First-principles data

According to LAK on r2SCAN geometries, an O vacancy (charge +1; the missing O was bonded to 1 In, 1 Ga and 2 Zn; nearest metals Ga at 1.8 Å, Zn at 1.9 Å, In at 2.5 Å, Zn at 2.8 Å and Ga at 3.6 Å) in non-crystalline InGaZnO₄ formed by cooling at 3 kelvin per picosecond (remark: not checked against measurements; a learned potential made the glass; it may ionize in a larger cell; this form is never the stable one in HSE06) has an overall ESR hyperfine broadening from In, Ga and H nuclei (standard deviation σ) of 104.3 mT, a standard deviation of the complete electron paramagnetic resonance line shape from hyperfine coupling to all indium, gallium and hydrogen nuclei but the single largest contributor of 24.7 mT and a PR_spin (fraction of cell, ≈170 atoms) of 0.040.